Calculated properties

RPBE gives a near-interface Si dangling bond backed by three O, SiO2 on Si(001) (3.1 Å into the amorphous SiO2 from interface 1, total charge 0, reaction: Si-Cl + H2O → Si-OH + HCl) (remark: one path at one site in one model; the top is that of the reactants' approach, before the bond breaks; the reactants have a lower arrangement; not checked against measurements) a forward barrier of 0.33 eV.
HSE06 predicts that a near-interface N dangling bond back-bonded to two Si for Si3N4 on polar Al0.25Ga0.75N faces (4.8 Å into the amorphous Si3N4 from interface 2, the N face, (000-1), of Al0.25Ga0.75N against Si3N4, total charge 0, reaction: N-H → bare N + H on a nearby anion) (remark: one path at one site in one model; not checked against measurements) has a forward barrier of 0.19 eV, a reverse barrier of 0.38 eV and a reaction energy (final less initial state) of -0.20 eV.
HSE06 predicts that a Si-centred dangling bond with C₃ back-bonds near the nitrogen-incorporated SiO2/4H-SiC polar-face interfaces (0.7 Å into the 4H-SiC from interface 1, the Si face, (0001), of 4H-SiC against nitrided SiO2, total charge 0, reaction: Si• + H2S → Si-SH + H) (remark: one path at one site in one model; the bonds that change differ from those named; not checked against measurements) has a forward barrier of 0.24 eV.
RPBE predicts that a Si dangling bond (backed by three Si, a centre of the Pb family) near the interface of Si0.75Ge0.25(110)/SiO2 interface with Si0.75Ge0.25 pseudomorphically strained to Si (0.7 Å into the Si0.75Ge0.25 from interface 2, total charge 0, reaction: Si-H → H in one of that atom's back bonds) (remark: one path at one site in one model; the same calculation in HSE06 missed its lab check) has a forward barrier of 1.85 eV.